crystal  space group  case  functional  result
ordered W0.5Mo0.5Cl3  R3, rhombohedral  transition: Curie  r2SCAN linear response, Monte Carlo  TC (linear response) 202 K
GdPt6Si3  P6_3/m, hexagonal  -  r2SCAN  average volume per atom 16.4 Å3/atom